DFT results

DFT-r2SCAN gives an O atom (bonded to 4 In; 3.78 Å from the defect) at an O vacancy holding one H (charge -1; as H on metal; the missing O was bonded to 3 In; nearest metals In at 2.1 Å, In at 2.4 Å, In at 2.5 Å, In at 3.2 Å and In at 3.6 Å) in In$_{2}$O$_{3}$ in the amorphous phase (remark: not checked against measurements; a learned potential made the glass; it may ionize in a larger cell; metals trap two of the electrons, and in HSE06 such forms are almost never as stable as charge +1; includes a lasting rearrangement of the glass; without the cell's charged background, about 0.2 eV higher per unit of positive charge; with the core hole its sign may differ) an initial-state O 1s binding-energy shift (relative to its element's mean in the defect-free film) of -0.03 eV and an initial-state O 1s binding-energy shift (relative to the same atom without the defect) of 0.18 eV.
DFT-r2SCAN predicts that an O atom (bonded to 1 Ga and 2 Zn; 2.69 Å from the defect) at an O vacancy holding one H (charge +1; as H on metal; the missing O was bonded to 1 Ga and 2 Zn; nearest metals Ga at 1.8 Å, Zn at 1.9 Å, Zn at 2.3 Å, Zn at 2.6 Å and Ga at 3.3 Å) in amorphous mixed oxide of indium, gallium and zinc in the atomic proportions 1:3:6 (remark: not checked against measurements; a learned potential made the glass; without the cell's charged background, about 0.2 eV higher per unit of positive charge; with the core hole its sign may differ) has an initial-state O 1s binding-energy shift (relative to its element's mean in the defect-free film) of -0.53 eV and an initial-state O 1s binding-energy shift (relative to the same atom without the defect) of 0.34 eV.
DFT-r2SCAN predicts that an O atom (bonded to 1 In and 2 Ga; 3.35 Å from the defect) at interstitial H (charge -1; as H on metal; nearest metals Ga at 1.6 Å, In at 2.0 Å, Ga at 2.9 Å, Ga at 3.1 Å and Ga at 3.1 Å) in low-density non-crystalline InGaZnO$_{4}$ (mass density 5.24 g/cm³) (remark: not checked against measurements; a learned potential made the glass; usually not the lowest form at this charge; without the cell's charged background, about 0.2 eV higher per unit of positive charge; with the core hole its sign may differ) has an initial-state O 1s binding-energy shift (relative to its element's mean in the defect-free film) of 0.16 eV and an initial-state O 1s binding-energy shift (relative to the same atom without the defect) of 0.08 eV.
DFT-r2SCAN predicts that an O atom (bonded to 2 In, 1 Ga and 1 Zn; to 1 In, 1 Ga and 2 Zn without the defect; 2.93 Å from the defect) at an O vacancy (charge 0; the missing O was bonded to 2 In and 1 Ga; nearest metals In at 1.5 Å, In at 1.6 Å, Ga at 2.9 Å, Ga at 3.1 Å and In at 3.4 Å) in amorphous mixed oxide of indium, gallium and zinc in the atomic proportions 3:1:2 (remark: not checked against measurements; a learned potential made the glass; it may ionize in a larger cell; includes a lasting rearrangement of the glass; with the core hole its sign may differ) has an initial-state O 1s binding-energy shift (relative to its element's mean in the defect-free film) of 0.08 eV and an initial-state O 1s binding-energy shift (relative to the same atom without the defect) of -0.23 eV.